Ag4 Pt1 Y5 in P4/mmm, No. 123 by r2SCAN meta-GGA => electronic DOS at the Fermi energy 0.60 per eV per atom
ferroelectric colemanite (CaB3O4(OH)3·H2O) by r2SCAN shifted to the HSE06 gap => direct absorption onset at α = 1 μm⁻¹ 8.10 eV, calculated absorption onset relative to the band gap 0.53 eV, direct absorption onset at α = 10 μm⁻¹ 9.03 eV, α_direct at λ = 589 nm 0.00 per μm, photovoltaic efficiency limit of a 0.5 μm film from direct optical transitions 0.0 %
Eu1 Mn7 O12 in Im-3, No. 204 by r2SCAN+U => europium site moment 6.38 μ_B, oxygen site moment -0.04 μ_B
Ni1 Rh1 W2 in Pmm2, No. 25 by r2SCAN meta-GGA => calculated bandgap 0.0 eV
PtP2O7 in P21/c by r2SCAN shifted to the HSE06 gap => static refractive index n(0) 1.90, high-frequency dielectric constant 3.62, n(589 nm) 1.96, zero-frequency electronic birefringence Δn(0) 0.091, birefringence at 589 nm 0.113, Vd 22
tetragonal double perovskite Sr2GaSbO6 by r2SCAN meta-GGA => ρ 6.30 g/cm^3 [experiment: density 6.22 g/cm³ (tetragonal)]
Fe3InSn5 in P6/mmm by r2SCAN meta-GGA => dNN(Fe–Fe) 2.61 angstrom, Fe–Sn nearest-neighbor distance 2.61 angstrom, In–Sn nearest-neighbor distance 3.57 angstrom
CaRu2SiAs in I4mm by r2SCAN meta-GGA => unscreened Drude plasma frequency ħω_p 3.82 eV, lowest of the three principal unscreened plasma energies 3.70 eV, energy of the lowest-lying plasmon 19.61 eV, percentage of solar radiation absorbed by an opaque slab 53 %, visible light transmittance of a 10 nm film 30 %, hyperbolic spectral bandwidth Δ(ħω) 0.00 eV
Ba4 Sb4 Se11 in Pnnm, No. 58 by r2SCAN+rVV10 => DOS effective mass md* of the conduction band 4.0 m0, conduction-band effective DOS at 300 K 2e+20 cm^-3, CB1–CB2 separation 0.00 eV, hole effective mass mp* 1.1 m0, DOS effective mass m*_DOS (holes) 1.7 m0, effective density of states in the valence band at 300 K 5.8e+19 cm^-3
I2 Pa1 Te1 in Cm, No. 8 by r2SCAN+rVV10 => net magnetization 0.2 μB per atom
Ca2LaZn2 in Cmcm by r2SCAN meta-GGA => volume-normalized absorption cross section of a small nanosphere in water (400–700 nm) 32 μm²/μm³, volume-normalized absorption cross section of a small nanosphere in water (700–1350 nm) 5.4 μm²/μm³
Pa1 Pb1 Pd1 Se3 in P21/m, No. 11 by HSE06 hybrid DFT => calculated min. direct gap 1.61 eV
Mo1 O1 Se9 Ta4 in R3m, No. 160 by HSE06 hybrid DFT => maximum absolute local magnetic moment on Ta (atomic-sphere integration) 0.37 μ_B
Pt5Zn6 in Immm by r2SCAN meta-GGA => shear modulus 42.1 GPa, E 116 GPa, Poisson's ratio 0.38, ρ 13.9 g/cm^3, inverse volume compressibility 161 GPa, elastic anisotropy index Aᵁ 5.8
B1 O8 P1 Th2 in P21/c, No. 14 by r2SCAN + SOC => SOC-induced valence-band spin splitting 0.00 meV, linear-in-k valence-band spin-splitting parameter 0.00 eV Å, spin splitting ΔCB 0.00 meV, spin-splitting coefficient α for conduction electrons 0.00 eV Å
Br6 K1 Mn1 Na2 in P1, No. 1 by r2SCAN+U+rVV10 => saturation magnetization 0.16 T
Ga4 Sn1 in I4/mmm, No. 139 by r2SCAN meta-GGA => atomic volume 20 A^3/atom
Au2 In1 La2 in P4/mbm, No. 127 by r2SCAN meta-GGA => modulus of the indium nuclear quadrupole coupling e²Qq/h 93.4 MHz, highest In NQR frequency 15.6 MHz
Li3 Na1 O6 Pb2 in C2/m, No. 12 by r2SCAN meta-GGA => formation energy per atom -1.5 eV per atom
Ag2 Se1 in Cmcm, No. 63 by r2SCAN shifted to the HSE06 gap => static refractive index n(0) 2.92, high-frequency dielectric constant 8.52, n(589 nm) 3.59, zero-frequency electronic birefringence Δn(0) 0.381, birefringence at 589 nm 0.814, direct absorption onset at α = 1 μm⁻¹ 1.77 eV
Ca2Ag2In3 in C2/m by r2SCAN meta-GGA => stiffness coefficient c11 77.5 GPa, stiffness coefficient c12 33.6 GPa, stiffness coefficient c13 34.0 GPa, stiffness coefficient c22 90.5 GPa, stiffness coefficient c23 46.5 GPa, stiffness coefficient c33 83.6 GPa
LuPoBr in Pmmn by r2SCAN+rVV10 => mean Bader charge on lutetium atoms 1.84 e, mean Bader charge on polonium atoms -1.13 e, mean Bader charge on bromine atoms -0.72 e
Ga2 Mg2 Sn1 in P4/mbm, No. 127 by r2SCAN meta-GGA => atomic volume 20 A^3/atom
Mg5RhAg in P4/mmm by r2SCAN meta-GGA => shear modulus 25.2 GPa, E 66.4 GPa, Poisson's ratio 0.32, ρ 4.02 g/cm^3, inverse volume compressibility 60.3 GPa, elastic anisotropy index Aᵁ 0.62